Calculated properties

crystal, symmetry, functional, volume [Å³ per atom]
BeNbSi, #129, r²SCAN, 13.0
Au₂Pd₄YCa, #139, GGA-PBEsol, 17.1
antiperovskite AlY₃C, -, r²SCAN, 23.4
NaBeAs2, P4/nmm, r²SCAN+rVV10, 18.8